First-principles data

- RbZnI3 (C2/m, monoclinic), V_Rb⁰, supercell size: 30 atoms: r2SCAN meta-GGA mean outward shift of the defect site's first shell of neighbours 0.066 Å, largest shift of a host atom 0.546 Å
- Mo8Ru (I4/mmm, tetragonal), V_Mo⁰ (next to 6 Mo and 2 Ru), supercell size: 27 atoms: r2SCAN meta-GGA mean outward shift of the defect site's first shell of neighbours 0.007 Å, largest shift of a host atom 0.058 Å
- CaCoTeO6 (P312, trigonal), V_O⁰, supercell size: 27 atoms: r2SCAN meta-GGA mean outward shift of the defect site's first shell of neighbours 0.216 Å, largest shift of a host atom 0.257 Å
- MgCrF6 (P312, trigonal), V_F⁰, supercell size: 24 atoms: r2SCAN meta-GGA mean outward shift of the defect site's first shell of neighbours 0.231 Å, largest shift of a host atom 0.326 Å